Simulation summary

Hf6PtAl2 (P-62m) by DFT-r2SCAN -> width of the hyperbolic range of photon energy 0.00 eV, chroma C* 4, lightness L* 76, redness a* -1, yellowness b* -4, least plasma energy over polarisations 1.85 eV
Na4Cu3GaO8 (P2/m) by r²SCAN+U -> volume 10.9 Å³/atom
Cu2ZnSiTe2S2(001) slab (C2, monoclinic) by r²SCAN+rVV10 -> surface energy 0.65 J/m2
La2CdO2 (I4/mmm, tetragonal) by DFT-r2SCAN -> bulk modulus 53 GPa
Cd3MnTe4 (I-42m) by derived from displacements and Berry phases for the dielectric response (r²SCAN) -> lowest polar vibration 123 cm⁻¹
Ca2Co2GeN (Immm, orthorhombic) by DFT-r2SCAN -> density 4.57 g/cm³, energy above competing phases 40 meV/atom, cohesive energy 4.28 eV/atom, states at Fermi level 0.41 per eV per atom
Fe2O(SO4)2 (Cmce), (001) surface by r²SCAN+U -> surface energy 0.58 J/m2
Ti2In2N (P-3m1, trigonal) by r²SCAN, with independent particles -> film's extinction coefficient k at 193 nm 2.03, film's refractive index n at 193 nm 0.80
Sr2Al2O5 (Pbca) by DFT-r2SCAN -> bulk modulus 92 GPa
Sc5SiSe5 (Cm, monoclinic) by DFT-r2SCAN -> formation energy -1.71 eV/atom
SrY4Mg5 (P4/mmm, tetragonal) by DFT-r2SCAN -> volume 29.3 Å³/atom
ScInS3 (Fddd, orthorhombic) by DFT-r2SCAN -> bulk modulus 53 GPa